| compound | symmetry | method | remark | result |
|---|---|---|---|---|
| ordered Ba0.5Sr0.5Mg2InGa | Amm2 | HISS | - | mean atomic volume 27 Å^3/atom |
| AgF | I4/mmm | r²SCAN+rVV10 | without LO-TO splitting | highest-frequency Γ mode without LO–TO splitting 261 cm-1 |